At the rev-vdW-DF2 level, the reaction Ir(C2H4)* → Ir* + C2H4* on Ir(111) precovered with 3.9 CO per nm² (surface cell area 1.03 nm²) (remark: this method missed its lab check on clean surfaces' barriers; the clean surface was searched harder than the layer; DFT didn't follow the whole path) shows a coverage-induced shift of the transition-state energy from its clean-surface value, both relative to the gas phase of 0.50 eV.
According to DFT-PBEsol, Cl substituting for Al at the Σ5 (310)[001] symmetric tilt grain boundary in RhAl with the CsCl structure (1 solute atom per 0.84 nm²) (remark: not checked against measurements) has an effect of solute on work of separation, per solute atom, Rice-Wang (positive = cohesion-enhancing, negative = embrittling), ground-state solute site on either fracture surface of -3.20 eV.
At the scalar-relativistic MP2 level, the Ni–Pb pair (neutral atoms, isolated) (head-on impact, CM-frame energies, lowest electronic state obtained) (remark: not checked against measurements; lacks spin-orbit coupling, which matters here; less sure, as one determinant describes the pair poorly) shows a distance of closest approach at 30 eV of 1.393 Å and a distance of closest approach at 100 eV of 1.141 Å.
At the PBEsol on rescaled r²SCAN geometries level, a freestanding (100) thin film (t = 0.76 nm) of rhodium metal in Fm-3m, #225 (4 atomic planes, ordered array of 6.9 H adatoms per nm² on the upper surface, at 300 K, current flow in the [001] direction) (remark: not checked against measurements; functionals differ widely on its moments) shows a conductance per unit width in the ballistic limit (Fermi energy shifted by -0.2 eV) of 18.7 G₀/nm, a conductance per unit width in the ballistic limit (Fermi energy shifted by -0.1 eV) of 20.3 G₀/nm, a conductance per unit width in the ballistic limit (Fermi energy shifted by +0.1 eV) of 15.6 G₀/nm and a conductance per unit width in the ballistic limit (Fermi energy shifted by +0.2 eV) of 13.2 G₀/nm.
At the HSE06 on r²SCAN+rVV10 geometries level, polar orthorhombic (Pca21) Hf0.5Zr0.5O2 with Ga on 6.25% of the cation sites and compensating vacancies on 1.56% of the O sites ((111) film at -1% biaxial strain, one quasi-random Hf15Zr15Ga2O63 cell, uniform polarization reversal with the polar and spacer layers swapping roles) shows a computed bandgap (at the transition state) of 5.21 eV.
According to HSE06 (partly with r²SCAN force constants) + T-matrix and Boltzmann transport, Al at an interstitial site (Al_i) in cubic diamond (carbon) (defect charge +2, spin moment 1 μB, 1×10²⁰ defects per cm³, phonon-electron scattering not included) (remark: the same calculation in r2SCAN missed its lab check on dopants that give free carriers; leaves out scattering by the defect's spin or reorientation; from a small supercell, whose images affect the defect strongly) has a phonon thermal conductivity at 300 K including only the defect's force-constant perturbation and not its mass of 808 W/(m·K).
According to r²SCAN with half a core hole, an O atom (neighbours Zn at 1.96 Å (which has 3 O), Zn at 1.97 Å (4 O), In at 2.11 Å (5 O), In at 2.16 Å (5 O); 2.71 Å from the defect) at an O vacancy (charge 0; the missing O was bonded to 2 In and 2 Zn; nearest metals Zn at 1.7 Å, In at 1.8 Å, In at 2.0 Å, Zn at 2.4 Å and Zn at 3.1 Å) in In-Ga-Zn oxide (amorphous, 5:1:6 metal atomic ratio) (1 eV smearing, energy calibration from the experimental ZnO peak position) (remark: not checked against measurements; a learned potential made the glass) has an O K-edge XAS peak cross-section (1st of 5 peaks) of 1.05 Mb, an O K-edge XANES peak height (absolute cross section, 2nd of 5 peaks) of 1.05 Mb, a σ_peak (O K-edge XAS, peak 3 of 5) of 1.13 Mb, an oxygen K-edge X-ray absorption cross section at peak 4 of 5 of 0.65 Mb and an oxygen K-edge X-ray absorption cross section at peak 5 of 5 of 0.41 Mb.
According to harmonic transition-state theory on rev-vdW-DF2, the cleavage of adsorbed TiNCl into adsorbed TiCl and one N adatom on the (N,Ti)-terminated (100) face of TiN (remark: this method missed its lab check on barriers) has a log10 of the forward rate coefficient in s⁻¹ at 200 °C of -21.7, a log10 of the forward rate coefficient in s⁻¹ at 300 °C of -15.7, a log10 of the forward rate coefficient in s⁻¹ at 400 °C of -11.5 and a lg(k_rev/s⁻¹) at 300 °C, site-normalised, unit coverages of 10.1.